Computed values

the gas-phase ligand exchange BBr3 + SiH2I2 → BBr2I + SiH2BrI was studied in ωB97M-V//ωB97X-D3(BJ), where its Eckart tunneling factor at the highest transition state (100 °C) equals 1, its Eckart tunneling factor at the highest transition state (200 °C) equals 1, its Eckart tunneling factor at the highest transition state (300 °C) equals 1 and its Eckart tunneling factor at the highest transition state (400 °C) equals 1.